At the DD-PBE0 on HSE06 geometries level, an aluminum–boron defect pair (Al_B–B_N) in hexagonal boron nitride (at the measured lattice, charge +1, spin 1/2, about Cs symmetry, nucleus: N with 3 B at 1.45 Å, 3.13 Å from the atom with the most spin) shows an isotropic ¹⁴N hyperfine coupling a of 2.38 MHz, an axial ¹⁴N hyperfine coupling b (A∥ = a + 2b) of 0.85 MHz, a quadrupole coupling eQVzz/h of ¹⁴N of 0.12 MHz and a net spin on the atom (in its Voronoi cell) of 0.015 electrons.
According to PBEsol on HSE06 geometries, a carbon–germanium defect pair (C_Si–Ge_Si) in beta-trisilicon tetranitride (charge -1, spin 1/2, about C1 symmetry, nucleus: N with 2 Si at 1.63 Å, 2.45 Å from the atom with the most spin) has an isotropic ¹⁴N hyperfine coupling a of 16.1 MHz, an axial ¹⁴N hyperfine coupling b (A∥ = a + 2b) of 1.53 MHz, a quadrupole coupling eQVzz/h of ¹⁴N of 0.72 MHz and a net spin on the atom (in its Voronoi cell) of 0.038 electrons.
According to PBEsol on HSE06 geometries, an yttrium–hydrogen defect pair (Y_Al–H_i) in wurtzite aluminium nitride (P63mc) (charge 0, spin 1/2, about Cs symmetry, nucleus: N with 4 Al at 1.88 to 1.91 Å, 2.27 Å from the atom with the most spin) (remark: this charge is never the stable one) has an isotropic ¹⁴N hyperfine coupling a of 9.01 MHz, an axial ¹⁴N hyperfine coupling b (A∥ = a + 2b) of 3.69 MHz, a quadrupole coupling eQVzz/h of ¹⁴N of -0.08 MHz and a net spin on the atom (in its Voronoi cell) of 0.071 electrons.
According to hybrid DFT (HSE06), an aluminum–fluorine defect pair (Al_Si–F_O) in sinoite (disilicon dinitride oxide) (charge -1, spin 1/2, about C1 symmetry, nucleus: N with 3 Si at 1.72 to 1.75 Å, 1.75 Å from the atom with the most spin) (remark: this charge is never the stable one) has an isotropic ¹⁴N hyperfine coupling a of 8.53 MHz, an axial ¹⁴N hyperfine coupling b (A∥ = a + 2b) of 1.10 MHz, a quadrupole coupling eQVzz/h of ¹⁴N of -2.40 MHz, a field-gradient asymmetry η of 0.18, a net spin on the atom (in its Voronoi cell) of 0.022 electrons and a net s spin on the atom (in its PAW sphere) of 0.003 electrons.